First-principles data

formula & space group & case & theory & result \\
\hline
Al$_4$P$_3$As & R3m & under 6 GPa pressure & DFT-r2SCAN & relative volume variation -5.898 % \\
Ca$_3$CdO$_4$ & Pmmm & - & DFT-r2SCAN & formation energy per atom -2.74 eV/atom \\